DFT results

Q: What does r²SCAN+rVV10 give for initially bare Pt(111), after adsorbing 7.5 I per nm² (0.80 nm² cell) (remark: a rebuilt layer, which a real surface needn't reach; from a provisional projection; r2SCAN+rVV10's magnetism here may be an artefact)?
A: The average back-bond ICOHP to Pt before surface modification (bonds that stay intact, surface Pt that receives 1 added I) is -1.08 eV and the ICOHP_avg,after of retained Pt–Pt back bonds for surface Pt coordinated by 1 added I is -1.08 eV.